intermetallic NiPd3In8 in Pm-3m by SCAN+rVV10 -> energy of mixing from PdIn2 and NiIn2 in the Fm-3m structure 2.889 meV/atom